Calculated properties

Mg3BN (P-3m1) by GGA-PBEsol → B_0 70 GPa